DFT results

[r²SCAN] regular Si-N bond near the interface of nitrided SiO2 on 4H-SiC(11-20), 0.8 Å into the 4H-SiC from interface 1, total charge 0, reaction: Si-N + H2 → Si-H + H-N (remark: one path at one site in one model; only H's modes are counted; not checked against measurements): ΔE_ZPE‡ (forward, H) = 0.062 eV, zero-point energy of the transition state minus that of the reactant state, with deuterium = 0.044 eV, zero-point contribution to the barrier of the back reaction with hydrogen = -0.137 eV, ZPVE correction to the reverse reaction barrier with D = -0.097 eV, ZPE(final state) − ZPE(initial state), H isotope = 0.198 eV, reaction-energy shift from zero-point motion for ²H = 0.140 eV